rev-vdW-DF2 gives the (100) LaZnAs2 surface in P4/nmm (4.1 Å thick layer) (remark: doubtful) a near-Fermi-level density of states (DOS, window half-width ≈ 0.2 eV) of 0.562 states/eV per atom.
HSE gives the (110) Zr2NbPd surface in P4/mmm (9.5 Å thick layer) a near-Fermi-level density of states (DOS, window half-width ≈ 0.2 eV) of 0.806 states/eV per atom.
GGA-PBEsol predicts that the (100) surface of Cu8Ge in I4/mmm (3.8 Å film) (remark: doubtful) has a near-Fermi-level density of states (DOS, window half-width ≈ 0.2 eV) of 0.380 states/eV per atom.
HSEsol+SOC gives the (11-20) VNiGa surface in P63/mmc (6.2 Å thick layer) a near-Fermi-level density of states (DOS, window half-width ≈ 0.2 eV) of 0.402 states/eV per atom.
r²SCAN predicts that the (100) VRh8 surface in I4/mmm (8.0 Å thick layer) has a near-Fermi-level density of states (DOS, window half-width ≈ 0.2 eV) of 1.134 states/eV per atom.
AM05 predicts that the (001) LiLaGe2 surface in Pnma (21.5 Å thick layer) has a near-Fermi-level density of states (DOS, window half-width ≈ 0.2 eV) of 0.277 states/eV per atom.
BEEF-vdW gives the (10-11) CoCu6 surface in R-3m (10.8 Å thick layer) a near-Fermi-level density of states (DOS, window half-width ≈ 0.2 eV) of 0.478 states/eV per atom, a spin polarization near the Fermi level of -37.06 % and a largest single-site spin moment (m_max) of 1.686 μ_B.
DFT-LDA gives the (100) HfWO4 surface in P4/nmm (7.1 Å thick layer) (remark: doubtful: the cells may differ in a second way, such as a distortion that only some of them made, so their differences needn't come from the stated change) a near-Fermi-level density of states (DOS, window half-width ≈ 0.2 eV) of 0.340 states/eV per atom.
r2SCAN+D3(BJ)-ATM+SOC gives the (110) AgCu3 surface in Imma (7.9 Å thick layer) a near-Fermi-level density of states (DOS, window half-width ≈ 0.2 eV) of 0.318 states/eV per atom.
r²SCAN gives the (100) Ir3Rh surface in I4/mmm (7.6 Å thick layer) a near-Fermi-level density of states (DOS, window half-width ≈ 0.2 eV) of 1.516 states/eV per atom.
rev-vdW-DF2 predicts that the (100) SrMgPtGa2 surface in Imm2 (4.4 Å thick layer) (remark: doubtful) has a near-Fermi-level density of states (DOS, window half-width ≈ 0.2 eV) of 0.604 states/eV per atom.
HSE predicts that the (11-20) FeIr2Pd surface in R-3m (8.1 Å thick layer) has a near-Fermi-level density of states (DOS, window half-width ≈ 0.2 eV) of 0.643 states/eV per atom, a spin polarization near the Fermi level of 1.70 % and a largest single-site spin moment (m_max) of 3.508 μ_B.
HSE gives TiNiCu2 in P21/m a near-Fermi-level density of states (DOS, window half-width ≈ 0.2 eV) of 0.363 states/eV per atom.
MGGAC gives CaMgAuIn in Cmc21 a near-Fermi-level density of states (DOS, window half-width ≈ 0.2 eV) of 0.392 states/eV per atom.
r2SCAN+SOC predicts that the (100) TaNb2Ge2 surface in P4/mbm (3.4 Å thick layer) has a near-Fermi-level density of states (DOS, window half-width ≈ 0.2 eV) of 0.926 states/eV per atom.
HSE predicts that a (100) surface slab of V6Mo (roughly 9 Å in thickness, a {332} face of the cubic parent, outermost vanadium substituted with niobium) has a near-Fermi-level density of states (DOS, window half-width ≈ 0.2 eV) of 0.799 states/eV per atom.